Compound; Symmetry; Theory; Remark; Formation energy from the elements [eV/atom]
trigonal WHfN₂; P3m1, No. 156; DFT-PBEsol; doubtful: it includes the strain energy of another functional's geometry; -1.15
CaAl2Si2; P-3m1; DFT-PBE; -; -0.33